Simulation summary

With r2SCAN meta-GGA, we obtain for orthorhombic Cs2 Li1 O4 P1 (space group Pnma) an average volume per atom of 18.0 Å3/atom.